First-principles data

crystal	symmetry	functional	remark	result	experimental value
Te20O41	P1	DFT-HSE06	-	theoretical least direct gap 4.31 eV; theoretical band gap with spin-orbit coupling 4.10 eV	-
Li3Sb4O12	P-1, triclinic	DFT-HSE06	-	theoretical least direct gap 2.03 eV; theoretical band gap with spin-orbit coupling 1.94 eV	-
K2TeO4	Pbcn, orthorhombic	DFT-HSE06	-	theoretical least direct gap 4.05 eV	-
CuSbAs2	I-42d	HSE06+D3	-	theoretical least direct gap 0.06 eV; density 6.02 g/cm³; energy above competing phases 145 meV/atom	-
defect chalcopyrite HgGa2S4	I-4, tetragonal	DFT-HSE06	-	theoretical least direct gap 2.66 eV; theoretical band gap with spin-orbit coupling 2.63 eV	smallest direct gap = 2.84 eV (thiogallate, 300 K, optical), band gap = 2.79 eV (indirect)
Sm3AlO6	Cmc21, orthorhombic	DFT-HSE06	4f levels left out	theoretical least direct gap 5.99 eV	-
BiAlO3	R-3, rhombohedral	DFT-HSE06	-	theoretical least direct gap 4.78 eV; theoretical band gap with spin-orbit coupling 4.25 eV; density 5.69 g/cm³; energy above competing phases 37 meV/atom	BiAlO3 (perovskite, R3c): density = 8.201 g/cm³ (from unit-cell volume)
V6MoSe11S3	R3, rhombohedral	DFT-HSE06	-	theoretical least direct gap 0.90 eV	-